First-principles data

formula  symmetry  functional  highest spin moment of any atom [μ_B]
Mn2S3  No. 167  HSE06  3.486